ScPd in Pm-3m; HSE06 (remark: not checked against measurements); ballistic conductance per area (across the (001) plane) 0.843 ×10¹⁵ S/m²; ballistic conductance per area (across the (110) plane) 0.965 ×10¹⁵ S/m²; ballistic conductance per area (across the (111) plane) 1.02 ×10¹⁵ S/m²; ballistic conductance per area (mean over all planes) 0.959 ×10¹⁵ S/m²
gaseous ReCl4, name: rhenium tetrachloride; ωB97M-V//ωB97X-D3(BJ); Re 5d share of the extra electron's orbital in the relaxed anion 62 %; Cl 3p share of the extra electron's orbital in the relaxed anion 37 %; root-mean-square radius of the extra electron's orbital in the relaxed anion 1.8 Å
InGaZnO₄ in the amorphous state, Zn atom (neighbours O at 1.88, 1.92, 2.06 and 2.08 Å; nearest metal Zn at 3.03 Å; 2.51 Å from the defect) at interstitial H (charge +1; as a hydroxyl; nearest metals Zn at 2.5 Å, Ga at 2.5 Å, In at 2.6 Å, In at 3.4 Å and In at 3.4 Å); HSE06 ΔSCF on r²SCAN geometries (remark: not checked against measurements; a learned potential made the glass; without the cell's charged background, about 0.2 eV higher per unit of positive charge); core-level Zn 2p binding-energy shift (relative to its element's mean in the defect-free film) 0.03 eV
a-SiO₂ with an OH site density of 4.1 sites/nm², reaction [C4H10O2Si]H* + MoO2Cl2 → [C4H10O2Si]MoO2Cl* + HCl at a full inhibitor layer of butyltrihydroxysilane (bound by Si(nBu)(OH)3 + H* → SiC4H11O2* + H2O; 2.8 per nm²), less one molecule per cell,, 1.45 nm² supercell; r²SCAN+rVV10 (remark: not checked against measurements; one patch of a glass that a learned potential made; the separated products may be too high; the slab has a lower form); reaction energy (from the separated reactants to the separated products) -0.29 eV